Relaxed structures from a DFT study of interstitial C in Ge4SeS3 (P-1)

They can include metastable forms and reference structures, such as a clean host or a free molecule. Learned potentials proposed many of the starting structures, and made any amorphous part.

A periodic cell (CGe32S24Se8, charge +3, atomic moments summing to 0.7 μB), relaxed in r2SCAN+rVV10 with forces of up to 0.18 eV/Å left:
65
Lattice="2.3529 -11.3034 -0.0003 -11.5463 -0.0593 -0.0006 -3.515 2.8268 -10.6645" pbc="T T T"
C -9.286 1.875 -9.99
Ge -8.16 -1.81 -9.661
Ge -1.098 -7.347 -9.48
Ge -2.26 -1.711 -9.466
Ge -4.378 -4.722 -9.39
Ge -10.343 -4.626 -9.442
Ge -5.593 1.111 -9.444
Ge -11.396 1.193 -9.407
S -6.85 -5.271 -9.23
S -4.607 -2.293 -9.16
S -10.461 -2.193 -9.159
S -3.462 -7.832 -9.104
Ge -7.131 -7.578 -9.131
S -12.715 -5.007 -9.115
S -13.947 0.636 -9.144
S -8.163 0.832 -9.095
S -9.389 -7.786 -9.036
Se -7.545 -2.155 -7.14
S -5.235 0.604 -7.088
S -10.968 0.658 -7.116
Se -0.688 -7.76 -6.958
S -3.96 -5.056 -7.012
S -9.798 -4.968 -7.05
Se -1.761 -2.116 -6.965
Se -6.385 -7.82 -6.866
Ge -7.433 -4.665 -6.785
Ge -10.801 -1.779 -6.771
Ge -5.046 -1.805 -6.839
Ge -2.847 0.995 -6.772
Ge -3.762 -7.441 -6.717
Ge -1.577 -4.638 -6.718
Ge -8.68 0.98 -6.554
Ge -9.784 -7.335 -6.546
Ge -2.964 -1.17 -4.118
Ge -9.931 -9.514 -3.98
Ge -1.895 -6.75 -3.983
Ge -11.052 -3.853 -4.003
Ge -5.201 -3.87 -4.034
Ge -4.104 -9.484 -3.887
Ge -7.693 -6.683 -3.917
Ge -8.839 -1.108 -3.875
Se -10.928 -6.381 -3.779
Se -12.043 -0.731 -3.756
S -1.734 -9.159 -3.665
S -7.553 -9.112 -3.701
Se -5.168 -6.362 -3.681
S -2.836 -3.559 -3.725
S -8.662 -3.485 -3.651
Se -6.329 -0.693 -3.468
S 1.159 -9.124 -1.607
S -2.239 -6.352 -1.605
S -8.077 -6.287 -1.56
S 0.039 -3.494 -1.62
S -3.295 -0.7 -1.634
S -9.247 -0.641 -1.552
S -4.608 -9.173 -1.549
S -5.694 -3.538 -1.532
Ge -7.031 -9.506 -1.352
Ge -1.209 -9.511 -1.323
Ge -10.459 -6.752 -1.262
Ge -8.221 -3.874 -1.283
Ge -2.338 -3.925 -1.341
Ge -5.442 -1.29 -1.287
Ge -4.583 -6.777 -1.208
Ge -11.6 -1.145 -1.239

A periodic cell (CGe32S24Se8, charge +1, atomic moments summing to 0.6 μB), relaxed in r2SCAN+rVV10 with forces of up to 0.12 eV/Å left:
65
Lattice="2.3529 -11.3034 -0.0003 -11.5463 -0.0593 -0.0006 -3.515 2.8268 -10.6645" pbc="T T T"
C -2.405 -4.069 -9.979
Ge -6.98 -7.313 -9.45
Ge -4.379 -4.541 -9.459
Ge -2.352 -1.995 -9.503
Ge -1.101 -7.616 -9.431
Ge -8.003 -1.772 -9.425
Ge -11.61 0.98 -9.387
Ge -5.75 0.991 -9.376
Ge -9.907 -4.738 -9.305
S -9.285 -7.916 -9.088
S -3.469 -7.896 -9.113
S -12.758 -5.081 -9.094
S -7.31 -4.946 -9.081
S -10.323 -2.344 -9.111
S -4.709 -2.173 -9.15
S -8.138 0.642 -9.105
S -13.963 0.757 -9.109
S -4.019 -4.993 -7.105
Se -6.401 -7.787 -6.972
Se -1.793 -2.17 -7.048
S -10.977 0.539 -7.041
S -5.214 0.625 -7.023
Se -0.642 -7.731 -6.9
S -9.881 -5.087 -6.885
Se -7.561 -2.15 -6.915
Ge -3.886 -7.411 -6.763
Ge -10.801 -1.859 -6.773
Ge -2.832 1.015 -6.763
Ge -9.668 -7.499 -6.719
Ge -7.481 -4.688 -6.689
Ge -1.691 -4.658 -6.665
Ge -5.045 -1.773 -6.74
Ge -8.607 0.972 -6.748
Ge -9.838 -9.677 -4.101
Ge -7.634 -6.903 -4.072
Ge -4.158 -9.554 -4.015
Ge -5.374 -3.871 -3.962
Ge -8.887 -1.187 -3.965
Ge -3.124 -1.11 -3.959
Ge -1.923 -6.794 -3.894
Ge -11.104 -3.943 -3.867
Se -6.378 -0.77 -3.755
S -7.477 -9.296 -3.723
S -1.78 -9.184 -3.68
Se -5.162 -6.406 -3.747
S -3 -3.509 -3.665
Se -12.137 -0.868 -3.734
S -8.74 -3.594 -3.619
Se -10.964 -6.473 -3.427
S 1.232 -9.353 -1.63
S -4.611 -9.216 -1.623
S -7.949 -6.475 -1.598
S -2.346 -6.344 -1.566
S -5.843 -3.549 -1.578
S -9.25 -0.772 -1.586
S -3.523 -0.682 -1.589
S -0.056 -3.554 -1.537
Ge -6.991 -9.65 -1.323
Ge -1.285 -9.585 -1.315
Ge -10.074 -7.189 -1.268
Ge -4.693 -6.801 -1.253
Ge -8.21 -3.967 -1.252
Ge -2.469 -3.907 -1.293
Ge -11.615 -1.206 -1.192
Ge -5.91 -1.113 -1.239

A periodic cell (CGe32S24Se8, charge +2), relaxed in r2SCAN+rVV10 with forces of up to 0.10 eV/Å left:
65
Lattice="2.3529 -11.3034 -0.0003 -11.5463 -0.0593 -0.0006 -3.515 2.8268 -10.6645" pbc="T T T"
C -8.163 -3.993 -9.975
Ge -1.148 -7.284 -9.455
Ge -6.793 -7.79 -9.444
Ge -10.145 -4.46 -9.38
Ge -8.155 -1.947 -9.416
Ge -13.783 -1.742 -9.438
Ge -11.528 0.969 -9.361
Ge -5.801 1.064 -9.384
Ge -4.126 -4.621 -9.304
S -9.169 -7.921 -9.12
S -3.472 -7.837 -9.089
S -12.942 -4.955 -9.106
S -6.991 -4.978 -9.128
S -4.557 -2.254 -9.096
S -10.473 -2.143 -9.126
S -13.912 0.653 -9.088
S -8.193 0.812 -9.103
S -9.771 -4.977 -7.083
Se -0.586 -7.726 -6.97
Se -7.571 -2.134 -7.008
S -5.203 0.633 -7.03
S -10.99 0.653 -6.988
Se -6.374 -7.727 -6.903
S -4.056 -5.007 -6.911
Se -1.788 -2.086 -6.918
Ge -9.616 -7.428 -6.768
Ge -3.846 -7.423 -6.722
Ge -7.432 -4.64 -6.679
Ge -1.656 -4.616 -6.698
Ge -5.014 -1.757 -6.748
Ge -10.848 -1.73 -6.657
Ge -8.608 1.023 -6.71
Ge -2.827 1.041 -6.721
Ge -4.064 -9.567 -4.07
Ge -1.844 -6.817 -4.062
Ge -9.921 -9.538 -3.997
Ge -3.095 -1.107 -3.957
Ge -7.692 -6.767 -3.887
Ge -11.144 -3.859 -3.947
Ge -5.318 -3.849 -3.864
Ge -8.903 -1.075 -3.93
S -7.541 -9.156 -3.665
S -1.702 -9.207 -3.702
Se -10.915 -6.388 -3.74
S -8.772 -3.479 -3.663
Se -12.135 -0.754 -3.738
Se -6.368 -0.767 -3.728
S -2.954 -3.513 -3.611
Se -5.186 -6.376 -3.445
S -4.542 -9.306 -1.602
S 1.181 -9.143 -1.609
S -2.176 -6.377 -1.586
S -8.104 -6.321 -1.559
S -0.068 -3.476 -1.562
S -9.284 -0.654 -1.565
S -3.479 -0.69 -1.58
S -5.831 -3.525 -1.535
Ge -7.053 -9.553 -1.306
Ge -1.2 -9.568 -1.309
Ge -4.306 -7.076 -1.287
Ge -8.247 -3.882 -1.308
Ge -2.436 -3.881 -1.254
Ge -10.452 -6.79 -1.246
Ge -5.841 -1.123 -1.229
Ge -0.128 -1.039 -1.221

A periodic cell (CGe32S24Se8), relaxed in r2SCAN+rVV10 with forces of up to 0.48 eV/Å left:
65
Lattice="2.3529 -11.3034 -0.0003 -11.5463 -0.0593 -0.0006 -3.515 2.8268 -10.6645" pbc="T T T"
Ge -6.79 -7.496 -9.548
Ge -7.983 -1.76 -9.455
Ge -1.039 -7.446 -9.436
Ge -4.439 -4.624 -9.419
Ge -13.763 -1.813 -9.45
S -6.866 -5.058 -9.277
Ge -10.147 -4.756 -9.314
Ge -11.437 0.975 -9.343
Ge -5.712 1.034 -9.328
S -9.161 -7.892 -9.245
S -3.418 -7.843 -9.086
S -12.585 -5.089 -9.084
S -10.315 -2.32 -9.123
S -4.58 -2.209 -9.104
S -13.847 0.6 -9.086
S -8.109 0.636 -9.035
C -9.49 -5.271 -7.39
S -4.102 -4.988 -7.061
Se -6.362 -7.753 -7.003
Se -0.453 -7.783 -6.974
Ge -7.484 -4.766 -7.021
Se -7.49 -2.243 -6.98
S -5.14 0.605 -7.002
S -11.06 0.807 -7.005
Ge -9.481 -7.343 -6.934
Se -1.67 -2.172 -6.936
Ge -1.602 -4.705 -6.767
Ge -10.662 -1.83 -6.758
Ge -3.869 -7.359 -6.736
Ge -4.963 -1.812 -6.738
Ge -8.707 1.036 -6.658
Ge -2.727 0.985 -6.718
S -10.565 -4.404 -6.405
Ge -9.904 -9.584 -4.008
Ge -4.128 -9.548 -4.037
Ge -7.69 -6.776 -4.046
Ge -1.927 -6.733 -3.988
Ge -5.274 -3.879 -3.99
Ge -8.865 -1.146 -3.955
Ge -3.049 -1.13 -3.982
Se -5.158 -6.407 -3.764
Ge -11.056 -3.935 -3.806
Se -6.348 -0.769 -3.765
S -7.536 -9.184 -3.713
S -1.765 -9.144 -3.714
Se -10.942 -6.45 -3.728
Se -12.094 -0.815 -3.738
S -8.694 -3.551 -3.618
S -2.908 -3.514 -3.633
S -4.605 -9.2 -1.667
S -8.061 -6.391 -1.656
S 1.17 -9.18 -1.621
S -2.317 -6.335 -1.604
S -5.756 -3.554 -1.618
S -9.244 -0.699 -1.587
S -3.464 -0.672 -1.616
Ge -1.226 -9.559 -1.356
S -0.001 -3.519 -1.445
Ge -6.989 -9.574 -1.344
Ge -10.431 -6.831 -1.268
Ge -4.689 -6.794 -1.274
Ge -8.138 -3.987 -1.287
Ge -2.414 -3.919 -1.258
Ge -5.83 -1.131 -1.276
Ge -11.614 -1.131 -1.228

A periodic cell (CGe32S24Se8, charge +1, atomic moments summing to 0.6 μB), relaxed in r2SCAN+rVV10 with forces of up to 0.38 eV/Å left:
65
Lattice="2.3529 -11.3034 -0.0003 -11.5463 -0.0593 -0.0006 -3.515 2.8268 -10.6645" pbc="T T T"
C -10.423 -6.803 -9.978
Ge -12.453 -7.338 -9.487
Ge -6.743 -7.376 -9.414
Ge -10.383 -4.783 -9.426
Ge -4.539 -4.584 -9.362
Ge -2.301 -1.814 -9.399
Ge -8.217 -1.708 -9.44
Ge -5.738 1.143 -9.385
Ge -11.342 0.623 -9.34
S -9.259 -7.824 -9.093
S -3.634 -7.806 -9.101
S -12.778 -4.991 -9.128
S -6.924 -5.001 -9.082
S -4.695 -2.175 -9.106
S -10.615 -1.852 -9.108
S -13.777 0.523 -9.113
S -8.112 0.681 -9.07
S -9.86 -5.047 -7.087
Se -0.599 -7.766 -7.025
S -4.045 -5.001 -7.005
Se -7.622 -2.14 -6.954
S -5.142 0.66 -7.043
Se -6.459 -7.778 -6.897
Se -1.839 -2.114 -6.893
S -10.971 0.708 -6.928
Ge -3.914 -7.415 -6.763
Ge -5.076 -1.752 -6.755
Ge -2.759 0.996 -6.767
Ge -7.475 -4.66 -6.73
Ge -1.671 -4.649 -6.719
Ge -10.867 -1.723 -6.708
Ge -8.58 1.013 -6.703
Ge -9.691 -7.4 -6.646
Ge -4.023 -9.568 -4.073
Ge -8.776 -1.175 -4.077
Ge -5.302 -3.879 -3.998
Ge -3.068 -1.091 -3.981
Ge -9.869 -9.536 -3.857
Ge -1.943 -6.736 -3.94
Ge -11.13 -3.86 -3.943
Ge -7.686 -6.768 -3.827
Se -6.276 -0.782 -3.778
Se -10.983 -6.385 -3.743
Se -5.19 -6.407 -3.72
S -8.723 -3.557 -3.67
S -2.933 -3.5 -3.669
Se -12.095 -0.743 -3.712
S -1.696 -9.142 -3.65
S -7.501 -9.165 -3.305
S -4.449 -9.223 -1.611
S -2.325 -6.304 -1.568
S -5.789 -3.54 -1.614
S -0.039 -3.471 -1.572
S -9.158 -0.82 -1.598
S -3.435 -0.684 -1.593
S 1.163 -9.125 -1.548
S -8.107 -6.308 -1.513
Ge -6.588 -9.894 -1.3
Ge -1.206 -9.576 -1.259
Ge -8.18 -3.897 -1.306
Ge -2.448 -3.873 -1.294
Ge -4.683 -6.719 -1.213
Ge 1.049 -6.688 -1.227
Ge -11.634 -1.128 -1.207
Ge -5.812 -1.122 -1.248

A periodic cell (CGe72S54Se18, charge +2), relaxed in r2SCAN+rVV10:
145
Lattice="6.8548 8.5378 -10.6638 6.9353 8.5062 10.6651 10.3842 -8.4173 -10.6642" pbc="T T T"
Ge 14.604 1.205 -17.395
Ge 13.101 4.731 -14.662
Ge 14.264 -0.903 -14.617
Ge 16.461 1.895 -14.569
Ge 18.837 4.801 -14.625
Se 13.24 2.205 -14.423
Se 18.978 2.275 -14.394
Se 14.378 -3.439 -14.316
S 16.625 -0.514 -14.312
S 15.465 5.118 -14.337
S 21.21 5.147 -14.348
S 13.756 -0.56 -12.264
S 10.316 2.204 -12.285
S 12.605 5.036 -12.289
S 18.373 5.104 -12.257
S 11.438 -3.356 -12.155
S 16.076 2.295 -12.219
Ge 10.224 4.601 -12.005
Ge 15.983 4.717 -11.962
Ge 11.361 -0.923 -11.94
Ge 13.696 1.865 -11.915
Ge 12.552 7.44 -11.928
Ge 18.326 7.513 -11.893
Ge 12.76 -4.727 -9.485
Ge 9.294 -1.639 -9.395
Ge 14.913 -1.519 -9.428
Ge 8.118 3.899 -9.399
Ge 13.887 4.044 -9.406
Ge 19.699 4.023 -9.388
Ge 10.454 6.579 -9.409
Ge 22.122 6.747 -9.358
Ge 16.255 6.844 -9.372
Ge 11.692 1.118 -9.285
Ge 17.396 1.217 -9.334
S 22.168 9.246 -9.164
Ge 10.604 -7.072 -9.102
S 12.588 -1.782 -9.109
S 11.51 3.643 -9.094
S 17.316 3.639 -9.087
S 8.082 6.34 -9.083
S 13.867 6.469 -9.079
S 19.723 6.459 -9.064
S 10.19 9.164 -9.101
S 16.123 9.274 -9.114
S 10.363 -4.806 -9.044
S 9.277 0.758 -9.039
S 15.015 0.88 -9.019
Se 13.151 9.337 -7.063
S 7.551 -4.945 -7.011
Se 15.524 -2.007 -6.966
S 6.39 0.695 -6.98
S 5.275 6.303 -6.994
S 10.974 6.442 -7.041
S 16.807 6.452 -7.024
Se 19.054 9.311 -7.009
Se 9.76 -1.999 -6.902
S 12.136 0.856 -6.905
Se 8.608 3.603 -6.905
Se 20.159 3.643 -6.886
Se 14.38 3.71 -6.913
Ge 12.311 -1.582 -6.772
Se 7.496 9.231 -6.84
Ge 15.674 9.712 -6.758
Ge 6.527 -1.713 -6.711
Ge 8.759 1.069 -6.672
Ge 14.515 1.192 -6.651
Ge 5.361 3.889 -6.701
Ge 11.139 4.024 -6.733
Ge 16.91 4.048 -6.726
Ge 7.641 6.608 -6.71
Ge 13.347 6.821 -6.737
Ge 19.177 6.792 -6.716
Ge 9.878 -4.486 -6.597
Ge 9.994 9.658 -6.604
Ge 8.486 -1.01 -3.962
Ge 14.218 -0.98 -3.955
Ge 10.833 1.894 -3.951
Ge 15.434 7.563 -3.976
Ge 17.668 10.299 -3.985
Ge 14.243 13.212 -4.003
Ge 5.041 1.835 -3.938
Ge 7.232 4.665 -3.892
Ge 13.031 4.668 -3.923
Ge 9.642 7.553 -3.944
Ge 11.86 10.312 -3.944
Se 5.236 -0.683 -3.754
Ge 16.608 1.917 -3.846
Ge 18.819 4.69 -3.785
Se 14.367 10.692 -3.762
Se 10.989 -0.625 -3.714
Se 9.747 5.03 -3.714
Se 15.545 5.042 -3.723
S 12.014 7.912 -3.664
S 17.814 7.892 -3.66
S 16.633 13.529 -3.704
S 7.367 2.257 -3.579
S 13.194 2.27 -3.607
S 18.951 2.266 -3.259
S 2.336 -0.862 -1.605
S 8.067 -0.627 -1.583
S 13.848 -0.591 -1.573
S 10.314 2.229 -1.579
S 12.628 5.083 -1.56
S 9.155 7.882 -1.593
S 14.926 7.886 -1.612
S 11.47 10.726 -1.587
S 13.738 13.526 -1.627
S 4.567 2.128 -1.467
S 16.083 2.255 -1.539
S 6.842 5.086 -1.536
Ge 2.437 1.364 -1.26
Ge 7.969 1.771 -1.254
Ge 13.71 1.82 -1.256
Ge 6.759 7.519 -1.277
Ge 12.535 7.508 -1.303
Ge 14.876 10.293 -1.272
Ge 11.337 13.135 -1.333
Ge 13.651 15.895 -1.264
Ge 10.254 4.658 -1.23
Ge 15.985 4.7 -1.238
Ge 9.096 10.295 -1.24
Ge 4.47 4.722 -1.139
C 2.058 1.547 0.723
Ge 5.949 1.277 1.084
Ge 11.628 1.206 1.178
Ge 10.461 6.834 1.248
Ge 8.241 4.023 1.261
Ge 13.937 4.013 1.279
Ge 12.803 9.598 1.326
S 5.839 3.615 1.54
S 11.561 3.607 1.597
S 8.088 6.421 1.552
S 13.846 6.418 1.581
S 10.409 9.239 1.603
S 12.681 12.016 1.593
S 2.952 3.431 3.543
S 8.7 3.567 3.624
Se 10.938 6.428 3.746
S 7.547 9.2 3.685
Ge 5.31 3.895 3.916
Ge 7.652 6.789 3.915
Ge 11.069 3.904 3.969
Ge 9.913 9.534 3.956
Ge 9.688 7.367 6.586
Se 6.358 7.815 6.945

A periodic cell (CGe72S54Se18, charge -1, atomic moments summing to 0.7 μB), relaxed in r2SCAN+rVV10:
145
Lattice="6.8548 8.5378 -10.6638 6.9353 8.5062 10.6651 10.3842 -8.4173 -10.6642" pbc="T T T"
Se 17.87 0.881 -17.61
Ge 14.538 1.271 -17.402
Ge 14.266 -0.899 -14.64
Ge 16.468 1.894 -14.563
Ge 13.106 4.755 -14.618
Se 14.4 -3.425 -14.41
Se 13.215 2.234 -14.383
Ge 18.824 4.802 -14.388
S 16.63 -0.521 -14.315
Se 18.978 2.275 -14.3
S 15.467 5.113 -14.262
S 21.202 5.145 -14.189
S 11.494 -3.416 -12.286
S 13.76 -0.589 -12.271
S 10.28 2.245 -12.261
S 12.566 5.073 -12.265
S 16.053 2.275 -12.191
Ge 11.376 -1.002 -11.982
Ge 10.174 4.671 -11.982
S 18.34 5.113 -12.024
Ge 13.682 1.824 -11.889
Ge 15.939 4.694 -11.881
Ge 12.515 7.49 -11.917
Ge 18.29 7.554 -11.844
Ge 10.487 -7.325 -9.417
Ge 12.98 -4.649 -9.409
Ge 9.319 -1.69 -9.388
Ge 15.106 -1.635 -9.426
Ge 8.133 3.978 -9.403
Ge 13.906 4.006 -9.427
Ge 19.666 4.05 -9.426
Ge 10.489 6.752 -9.364
Ge 16.251 6.819 -9.355
Ge 11.636 1.16 -9.343
Ge 17.386 1.164 -9.342
Ge 22.026 6.875 -9.338
S 12.754 -2.194 -9.15
S 10.426 9.177 -9.201
S 10.541 -4.922 -9.054
S 9.241 0.733 -9.055
S 14.994 0.779 -9.053
S 11.524 3.592 -9.121
S 17.295 3.584 -9.059
S 13.866 6.422 -9.073
S 16.135 9.237 -9.097
S 21.898 9.3 -9.09
S 8.098 6.402 -9.048
S 19.641 6.47 -9.04
S 7.438 -4.919 -7.061
S 6.379 0.697 -6.993
S 12.11 0.822 -7.005
S 5.236 6.376 -6.987
S 11.003 6.371 -7.01
S 16.773 6.395 -7.001
Se 13.226 9.265 -6.969
Se 9.827 -2.102 -6.891
Ge 12.334 -1.779 -6.866
Se 8.632 3.584 -6.927
Se 14.378 3.63 -6.936
Se 20.153 3.648 -6.923
Se 18.975 9.306 -6.947
Ge 10.017 9.852 -6.934
Ge 10.04 -4.655 -6.713
Ge 6.54 -1.718 -6.717
Ge 8.755 1.06 -6.696
Ge 14.457 1.107 -6.692
Ge 11.159 3.949 -6.745
Ge 5.35 3.964 -6.69
Ge 16.894 3.991 -6.701
Ge 13.364 6.747 -6.711
Ge 7.613 6.759 -6.686
Ge 19.137 6.788 -6.684
Ge 15.733 9.65 -6.728
S 12.573 -4.217 -6.35
Ge 5.032 1.876 -3.968
Ge 10.821 1.874 -3.963
Ge 16.588 1.923 -3.973
Ge 13.045 4.662 -3.963
Ge 18.823 4.692 -3.989
Ge 9.653 7.558 -3.983
Ge 15.425 7.575 -3.982
Ge 17.64 10.352 -3.959
Ge 14.215 13.228 -3.974
Ge 8.463 -1.033 -3.929
Ge 14.196 -1.005 -3.913
Ge 7.266 4.657 -3.939
Ge 11.827 10.349 -3.943
Se 5.172 -0.651 -3.732
Se 10.962 -0.643 -3.689
Se 16.712 -0.608 -3.735
S 7.399 2.248 -3.662
S 13.184 2.26 -3.656
S 18.958 2.289 -3.679
Se 9.783 5.031 -3.745
Se 15.558 5.047 -3.743
S 12.013 7.933 -3.672
S 17.792 7.949 -3.672
Se 14.352 10.708 -3.747
S 16.593 13.585 -3.671
S 2.265 -0.654 -1.589
S 8.03 -0.597 -1.574
S 13.806 -0.557 -1.554
S 4.533 2.192 -1.609
S 10.313 2.229 -1.612
S 16.1 2.244 -1.604
S 6.883 5.04 -1.581
S 12.641 5.085 -1.604
S 9.167 7.846 -1.6
S 14.922 7.894 -1.619
S 13.753 13.535 -1.587
S 11.465 10.719 -1.544
Ge 2.152 1.799 -1.298
Ge 7.933 1.827 -1.314
Ge 13.712 1.865 -1.287
Ge 10.263 4.655 -1.262
Ge 16.061 4.661 -1.257
Ge 6.777 7.45 -1.301
Ge 12.534 7.5 -1.322
Ge 14.847 10.311 -1.267
Ge 4.476 4.602 -1.232
Ge 9.104 10.249 -1.177
Ge 11.38 13.139 -1.203
Ge 13.692 15.954 -1.25
Ge 5.957 1.084 1.184
Ge 11.639 1.169 1.233
Ge 8.292 3.915 1.294
Ge 13.944 3.965 1.31
Ge 10.482 6.801 1.267
Ge 12.8 9.624 1.323
S 5.906 3.498 1.506
S 11.532 3.585 1.565
S 8.114 6.334 1.591
S 13.879 6.408 1.581
S 10.406 9.217 1.62
S 12.701 12.054 1.606
C 3.183 3.362 3.167
S 8.746 3.505 3.648
Se 5.137 6.325 3.698
Se 10.967 6.397 3.742
S 7.525 9.14 3.673
Ge 5.163 3.74 3.789
Ge 11.125 3.862 3.94
Ge 7.655 6.722 3.952
Ge 9.892 9.534 3.986
Ge 9.591 7.455 6.719

A periodic cell (CGe72S54Se18, charge +2), relaxed in r2SCAN+rVV10:
145
Lattice="6.8548 8.5378 -10.6638 6.9353 8.5062 10.6651 10.3842 -8.4173 -10.6642" pbc="T T T"
Ge 14.596 1.216 -17.377
Ge 13.093 4.736 -14.654
Ge 14.25 -0.894 -14.606
Ge 16.464 1.887 -14.58
Ge 18.834 4.805 -14.621
Se 13.241 2.202 -14.428
Se 18.979 2.272 -14.395
S 21.213 5.146 -14.35
Se 14.383 -3.435 -14.321
S 16.62 -0.518 -14.316
S 15.461 5.118 -14.339
S 10.326 2.194 -12.295
S 12.605 5.035 -12.273
S 11.451 -3.367 -12.165
S 13.753 -0.564 -12.239
S 16.078 2.289 -12.231
S 18.367 5.103 -12.247
Ge 10.226 4.588 -11.993
Ge 15.978 4.709 -11.962
Ge 11.354 -0.932 -11.935
Ge 13.691 1.86 -11.915
Ge 12.555 7.436 -11.924
Ge 18.326 7.51 -11.893
Ge 12.762 -4.719 -9.483
Ge 9.296 -1.634 -9.403
Ge 14.915 -1.537 -9.426
Ge 8.117 3.911 -9.41
Ge 13.9 4.039 -9.412
Ge 19.703 4.034 -9.392
Ge 10.432 6.617 -9.428
Ge 22.123 6.766 -9.353
Ge 16.261 6.855 -9.37
Ge 11.681 1.129 -9.297
Ge 17.392 1.225 -9.337
Ge 10.6 -7.073 -9.105
S 10.36 -4.809 -9.054
S 12.595 -1.828 -9.073
S 9.267 0.761 -9.062
S 11.525 3.624 -9.07
S 17.316 3.647 -9.072
S 8.066 6.354 -9.089
S 13.871 6.461 -9.1
S 19.721 6.465 -9.079
S 10.185 9.169 -9.088
S 16.113 9.285 -9.096
S 22.144 9.257 -9.148
S 15.013 0.869 -9.044
S 10.964 6.442 -7.064
Se 13.139 9.327 -7.052
S 7.543 -4.937 -7.008
Se 15.527 -2.012 -6.962
S 6.388 0.701 -6.98
S 5.271 6.317 -6.985
S 16.804 6.463 -7.016
Se 19.048 9.311 -6.996
Se 9.765 -1.992 -6.906
S 12.127 0.872 -6.918
Se 8.612 3.6 -6.914
Se 14.396 3.704 -6.918
Ge 13.345 6.805 -6.755
Se 7.5 9.232 -6.835
Ge 6.523 -1.704 -6.701
Ge 12.307 -1.565 -6.747
Ge 8.763 1.063 -6.692
Ge 14.517 1.183 -6.669
Ge 5.354 3.904 -6.684
Ge 11.131 4.017 -6.719
Ge 16.912 4.06 -6.71
Ge 7.643 6.605 -6.709
Ge 19.179 6.789 -6.722
Ge 15.654 9.714 -6.735
Ge 9.879 -4.487 -6.607
Ge 9.985 9.676 -6.578
Ge 8.489 -1.015 -3.976
Ge 14.221 -0.987 -3.969
Ge 15.428 7.569 -3.974
Ge 11.877 10.305 -3.959
Ge 17.673 10.29 -4.002
Ge 14.239 13.219 -3.989
Ge 5.04 1.839 -3.936
Ge 10.832 1.898 -3.946
Ge 7.239 4.658 -3.908
Ge 13.04 4.665 -3.946
Ge 9.637 7.556 -3.932
Se 5.241 -0.686 -3.757
Ge 16.59 1.917 -3.828
Ge 18.828 4.682 -3.8
Se 14.38 10.695 -3.766
Se 10.992 -0.625 -3.719
Se 9.752 5.028 -3.718
Se 15.552 5.042 -3.737
S 12.013 7.908 -3.675
S 17.812 7.893 -3.666
S 16.632 13.529 -3.695
S 7.373 2.254 -3.595
S 13.2 2.269 -3.627
S 18.947 2.261 -3.268
S 2.341 -0.855 -1.616
S 8.072 -0.626 -1.593
S 13.849 -0.59 -1.582
S 10.319 2.228 -1.558
S 12.641 5.078 -1.578
S 9.155 7.885 -1.576
S 14.926 7.888 -1.602
S 11.481 10.723 -1.603
S 13.74 13.528 -1.603
S 4.571 2.134 -1.459
S 16.077 2.253 -1.511
S 6.852 5.079 -1.547
Ge 2.437 1.369 -1.259
Ge 7.966 1.771 -1.26
Ge 13.697 1.82 -1.263
Ge 6.756 7.513 -1.277
Ge 12.534 7.501 -1.309
Ge 14.881 10.292 -1.273
Ge 11.338 13.135 -1.333
Ge 13.647 15.896 -1.259
Ge 10.262 4.655 -1.231
Ge 15.989 4.699 -1.247
Ge 9.103 10.294 -1.242
Ge 4.474 4.72 -1.14
C 2.059 1.549 0.725
Ge 5.942 1.266 1.085
Ge 11.625 1.204 1.187
Ge 10.465 6.831 1.249
Ge 8.244 4.022 1.27
Ge 13.941 4.018 1.279
Ge 12.808 9.608 1.321
S 5.841 3.604 1.529
S 11.564 3.607 1.581
S 8.087 6.418 1.576
S 13.841 6.422 1.59
S 10.417 9.233 1.591
S 12.678 12.028 1.61
S 2.948 3.444 3.559
S 8.695 3.567 3.641
Se 10.942 6.421 3.746
S 7.546 9.203 3.686
Se 9.777 12.06 3.776
Ge 5.32 3.886 3.911
Ge 7.647 6.795 3.937
Ge 9.918 9.53 3.948
Ge 11.074 3.891 3.962
Ge 9.697 7.361 6.575
Se 6.361 7.811 6.945
